Q: What does r2SCAN meta-GGA give for a gallium–nitrogen divacancy (v_Ga–v_N) in wurtzite gallium nitride (space group P63mc, hexagonal) (charge -2, atom: Ga with 4 N at 1.86 to 1.99 Å, 3.1 Å from the defect) (remark: the vacancy's electrons may be shared out unevenly)?
A: The QTAIM atomic charge of Ga in the ground state is 1.61 e and the shift in the QTAIM atomic charge of Ga from its value in the defect-free crystal is 0.00 e.

Q: What does r2SCAN on r2SCAN+rVV10 geometries give for a surface Ga atom (bonded to 3 O and F; 3.0 Å below the surface's top heavy atom; one of 4 alike) of fluorinated β-Ga2O3(010), with 2.9 terminal F and 8.7 bridging F per nm² (remark: the surface is metastable, as it has a lower form)?
A: The Q_Bader of Ga (ground state) is 1.96 e and the QTAIM charge of Ga in the presence of the core hole, including the hole's charge is 2.37 e.

Task: estimate the r2SCAN meta-GGA result for a tin-for-arsenic substitution in zinc-blende gallium arsenide (space group F-43m, cubic) (q = -1).
Answer: Ga Bader charge averaged over 4 atoms located 2.5 Å from the center of the defect 0.47 e, As Bader charge averaged over 3 atoms located 4.0 Å from the center of the defect -0.67 e and As Bader charge averaged over 9 atoms located 4.1 Å from the center of the defect -0.67 e

Q: What does r2SCAN meta-GGA give for a-C:H (36% H) containing one added Ga atom (charge state q = 0, arithmetic mean over cells) (remark: the glass is a bond-switching model; charge or spin leaves the guest in some cells)?
A: The Bader charge of Ga at the highest-energy point of the migration path is 0.72 e, the transition-state total magnetic moment for migration is 1 μB, the nearest-neighbour distance of Ga at the migration saddle point is 1.75 angstrom and the strain energy of the amorphous host at the migration saddle point is 3.07 eV.

Q: What does r2SCAN on r2SCAN+rVV10 geometries give for a Ga atom (in Cl2Ga; bonded to 2 Cl, and to 2 Si of the surface) of reacted GaCl3 (split into Cl2Ga (on Ni and Si) and Cl (on Si)) on bare, unpassivated NiSi(010) (space group No. 62, Pnma setting, b shortest) (surface coverage 0.89 nm⁻²) (remark: the thin slab distorts; the surface is metastable, as it has a lower form; other products may be lower)?
A: The Q_Bader of Ga (ground state) is 0.90 e, the QTAIM charge of Ga in the presence of the core hole, including the hole's charge is 0.76 e and the increase in the adsorbate's Bader electron population with the core hole (an overestimate of the charge transfer) is 1.08.

Task: estimate the r2SCAN on r2SCAN+rVV10 geometries result for a Ga atom (bonded to 3 Cl, and to O of the surface) of intact adsorbed GaCl3 on non-crystalline InGaZnO4 carrying 6.9 OH per nm² of surface (surface coverage 0.86 nm⁻²) (remark: one small patch, and a learned potential made the glass; the surface is metastable, as it has a lower form; at best metastable, as a reacted form is lower).
Answer: Q_Bader of Ga (ground state) 1.69 e, QTAIM charge of Ga in the presence of the core hole, including the hole's charge 2.00 e and increase in the adsorbate's Bader electron population with the core hole (an overestimate of the charge transfer) 0.18

Q: What does r2SCAN on r2SCAN+rVV10 geometries give for a Ga atom (bonded to 3 C, and to O of the surface) of intact adsorbed GaEt3 on surface-hydroxylated m-HfO2(-111) (2.3 OH_t and 2.3 OH_br per nm²) (surface coverage 0.76 nm⁻²)?
A: The Q_Bader of Ga (ground state) is 1.32 e, the QTAIM charge of Ga in the presence of the core hole, including the hole's charge is 1.58 e and the increase in the adsorbate's Bader electron population with the core hole (an overestimate of the charge transfer) is 0.16.

Q: What does r2SCAN+rVV10 give for one Ga atom on free-standing pristine monolayer 1T-TiS2 (where it lands)?
A: The q_Bader(Ga) is 0.72 e, the Hirshfeld atomic spin moment, Ga is 0.00 μB, the total magnetization is 0 μB and the distance of closest approach between Ga and S atoms is 2.61 angstrom.

Task: estimate the r2SCAN meta-GGA result for interstitial Ga in amorphous Si2N2O (charge state q = +1, arithmetic mean over cells) (remark: a learned potential made the glass; the guest binds to a flaw of the glass in some cells).
Answer: Bader charge on the gallium (Ga) atom before migration 1.26 e, initial-state total magnetic moment for migration 0 μB, NN distance of Ga (initial state, IS, of the migration path) 1.99 angstrom and lattice strain energy of the amorphous network before the migration jump 4.27 eV

Task: estimate the r2SCAN on r2SCAN+rVV10 geometries result for a Ga atom (in CH3Ga; bonded to C, and to 4 W of the surface) of reacted GaMe3 (split into CH3Ga (on W) and 2 × CH3 (on W)) on bare W(110) (coverage 0.88 per nm²) (remark: other products may be lower).
Answer: Q_Bader of Ga (ground state) 0.26 e, QTAIM charge of Ga in the presence of the core hole, including the hole's charge 0.02 e and increase in the adsorbate's Bader electron population with the core hole (an overestimate of the charge transfer) 1.21

Q: What does r2SCAN meta-GGA give for a phosphorus-on-gallium antisite in zinc-blende gallium phosphide (space group F-43m, cubic) (q = 0)?
A: The Ga Bader charge averaged over 3 atoms located 4.3 Å from the center of the defect is 0.78 e.

Task: estimate the r2SCAN meta-GGA result for an extra Ga atom in organosilicate glass (SiCOH) with CH2 as a quarter of its bridges (for q = +1, averaged over cells with only the lowest-energy site of each counted) (remark: the glass is a bond-switching model).
Answer: q_Bader(Ga) 0.84 e and total magnetization 0 μB

Task: estimate the r2SCAN meta-GGA result for an extra Ga atom in organosilicate glass (SiCOH) with two methyl groups to three Si (charge +1, mean over cells) (remark: the glass is a bond-switching model).
Answer: Bader charge on the gallium (Ga) atom before migration 0.86 e, initial-state total magnetic moment for migration 0 μB, NN distance of Ga (initial state, IS, of the migration path) 2.38 angstrom and lattice strain energy of the amorphous network before the migration jump 0.37 eV

Q: What does r2SCAN (VASP) give for substitutional Ga solute on the Si site at a coherent (111) twin boundary in cubic silicon (Si) (space group Fd-3m, cubic) (q = -1)?
A: The QTAIM charge of Ga in the site adjacent to the fault plane is 0.1 e, the distance from Ga on the site closest to the fault plane to its nearest Si neighbor is 2.378 angstrom, the Ga off-site displacement (site nearest the fault plane) is 0.00 angstrom, the QTAIM charge of Ga at a site remote from the fault is 0.1 e, the d_min(Ga–Si) far from the fault is 2.376 angstrom and the off-center displacement of Ga far from the fault is 0.00 angstrom.

Q: What does r2SCAN meta-GGA give for interstitial Ga in amorphous SiO2 (for q = 0, averaged over cells with only the lowest-energy site of each counted) (remark: a learned potential made the glass)?
A: The q_Bader(Ga) is 0.46 e and the total magnetization is 1 μB.

Q: What does r2SCAN meta-GGA give for Ga on Al's site at the superlattice intrinsic stacking fault on (111) in Al3Sc (space group Pm-3m) (with a shift of 1/3[-1-12])?
A: The QTAIM charge of Ga in the site adjacent to the fault plane is -1.21 e, the nearest-neighbor distance of Ga on the site nearest the fault plane is 2.734 angstrom, the QTAIM charge of Ga at a site remote from the fault is -1.06 e, the d_NN(Ga) far from the fault is 2.874 angstrom and the V_rel (far from the fault) is -0.9 Å^3.